First-principles data

At the PBEsol level, BaPb$_{3}$S$_{4}$ (Cmmm, orthorhombic) shows a K$_{0}$ of 56 GPa. According to PBEsol, MgBeSe$_{2}$ (Cm, monoclinic) has a K$_{0}$ of 61 GPa. According to PBEsol, CsK$_{2}$AsO$_{4}$ (I$\bar{4}$2m, tetragonal) has a K$_{0}$ of 34 GPa. According to SevenNet-l3i5 (machine-learned potential), Ag$_{2}$TaAsO$_{6}$ (P$\bar{1}$, triclinic) has a K$_{0}$ of 56 GPa. According to HSE06, SrIrCuZn (R3m, rhombohedral) has a K$_{0}$ of 67 GPa. At the MACE-MPA-0 (machine-learned potential) level, Gd$_{2}$MnFe$_{2}$ (Immm, orthorhombic) (remark: doubtful: it relaxed to a cell whose proportions differ from the given one's by over 8%) shows a K$_{0}$ of 66 GPa. According to PET-OMAD-S (machine-learned potential), Au$_{7}$Cu (Fmmm, orthorhombic) has a K$_{0}$ of 162 GPa. At the PET-OMat-S (machine-learned potential) level, Cs$_{2}$ZnSiTe$_{4}$ (I$\bar{4}$2m, tetragonal) shows a K$_{0}$ of 15 GPa. According to PBEsol, ordered In$_{0.5}$Al$_{0.5}$O (P6$_{3}$/mmc, hexagonal) has a K$_{0}$ of 159 GPa. At the PET-MAD-S 1.6 (machine-learned potential) level, GaSc3AlN5 (P1) shows a K$_{0}$ of 159 GPa. At the PBEsol level, TiPt$_{5}$ (Cmmm, orthorhombic) shows a K$_{0}$ of 270 GPa. According to r2SCAN, BaNiSO (Cmcm, orthorhombic) has a K$_{0}$ of 70 GPa. According to PBEsol, V3Mo2 (R-3m) has a K$_{0}$ of 230 GPa. According to PET-OMat-S (machine-learned potential), Mg$_{3}$Cd$_{2}$ZnSe$_{6}$ (P$\bar{4}$m2, tetragonal) has a K$_{0}$ of 46 GPa. At the PET-MAD-S 1.6 (machine-learned potential) level, InGa$_{2}$B$_{2}$Bi$_{5}$ (R3m, rhombohedral) shows a K$_{0}$ of 46 GPa. At the PET-OMAD-S (machine-learned potential) level, Ta$_{3}$Mo$_{2}$Rh (P4/mmm, tetragonal) shows a K$_{0}$ of 225 GPa. According to PBEsol, Zr$_{2}$InS$_{4}$ (P2/m, monoclinic) has a K$_{0}$ of 39 GPa. At the PBEsol level, Ta$_{3}$Al$_{5}$ (Cmmm, orthorhombic) shows a K$_{0}$ of 149 GPa. According to HSE06, ordered WSi$_{0.5}$Ge$_{0.5}$ (P2/m, monoclinic) has a K$_{0}$ of 223 GPa. At the BEEF-vdW level, TiCu$_{3}$ (P4/mmm, tetragonal) shows a K$_{0}$ of 116 GPa. According to HSE06, Sr$_{3}$Ga$_{2}$SnGe (Imm2, orthorhombic) has a K$_{0}$ of 41 GPa. According to PET-MAD-S 1.6 (machine-learned potential), ordered BaAs$_{0.25}$P$_{2.75}$ (P1, triclinic) has a K$_{0}$ of 39 GPa. According to PBEsol, MgAu$_{2}$Al (P6$_{3}$/mmc, hexagonal) has a K$_{0}$ of 113 GPa. According to PBEsol, CaLaAg$_{2}$As$_{2}$ (P$\bar{3}$m1, trigonal) has a K$_{0}$ of 68 GPa.